Calculated properties

* Cu1 Pt1 W1 in P4/nmm: MN15-L DOS within ~0.4 eV of E$_{F}$ 0.422 states/eV per atom
* Al1 Co1 Ni1 Ru1 in P4/nmm, 1 + 1 superlattice: r2SCAN+SOC DOS within ~0.4 eV of E$_{F}$ 0.853 states/eV per atom, largest local magnetic moment (spin contribution) 1.396 Bohr magnetons, maximum absolute local orbital moment 0.057 Bohr magnetons